W3Si4Ge2 (Fmm2) by PBE -> mean distance from Ge to its 10 nearest neighbours 2.679 Å
Ti4Al3Si4Ge (C2) by r2SCAN -> mean distance from Ge to its 10 nearest neighbours 2.747 Å, mean distance from Al to its 10 nearest neighbours 2.739 Å
Co3NiGe2 (Pm) by r2SCAN -> mean distance from Ge to its 10 nearest neighbours 2.463 Å